When ZnCuAgSiSe4 in I-4, no. 82 is calculated with r2SCAN+rVV10, the theoretical smallest direct gap is 0.723 eV.

We ran r2SCAN meta-GGA on ordered LaAuAl0.5In0.5Ga2 in Pmm2, no. 25 and found that its density of states within about 0.2 eV of the Fermi level is 0.259 states/eV per atom, its shear modulus (Hill average) is 43.59 GPa, its Young's modulus (Hill average) is 112.0 GPa, its Poisson's ratio (Hill average) is 0.285, its longitudinal speed of sound in a polycrystal is 4.128 km/s and its transverse speed of sound in a polycrystal is 2.264 km/s.